Simulation summary

[PBE] CaAg2NI [P4/mmm]: density = 6.340 g/cm³, mean distance to the nearest neighbour = 2.507 Å, lattice constant a = 4.533 Å, lattice constant c = 5.056 Å, mean distance from the Ag site to its 2 nearest neighbours = 2.267 Å
[PBE+D3(BJ)] WMoSe4 [P-3m1]: density = 8.325 g/cm³, mean distance to the nearest neighbour = 2.532 Å, lattice constant a = 3.279 Å, lattice constant c = 25.52 Å, mean distance from the Mo site to its 6 nearest neighbours = 2.528 Å
[PBE] Mg3Cd4SeTe6 [R3m]: density = 4.688 g/cm³, mean distance to the nearest neighbour = 2.801 Å, lattice constant a = 4.612 Å, lattice constant c = 78.89 Å, mean distance from the Mg site to its 4 nearest neighbours = 2.817 Å
[PBEsol] InGe2TaO6 [P4/mmm]: density = 6.786 g/cm³, mean distance to the nearest neighbour = 2.113 Å, lattice constant a = 4.018 Å, lattice constant c = 8.138 Å, mean distance from the In site to its 6 nearest neighbours = 2.044 Å